HSE06 hybrid DFT gives wurtzite GaN with Li on 12.5% of the cation sites and Ta on 12.5% of the cation sites (stress-free, one quasi-random Ga36Li6Ta6N48 cell, single domain) (remark: not checked against measurements; functionals disagree widely) a piezoelectric stress constant e33 of -0.37 C/m².

r2SCAN+rVV10 predicts that wurtzite-type Al0.67Sc0.33N with lanthanum substituted on 12.5% of the cation sites (fully relaxed, single Al26Sc16La6N48 SQS, single domain) (remark: not checked against measurements) has a piezoelectric stress constant e33 of 2.20 C/m², a piezoelectric stress constant e31 of -0.71 C/m², a piezoelectric stress constant e15 of -0.41 C/m² and a piezoelectric stress constant e31,f of a clamped thin film of -1.97 C/m².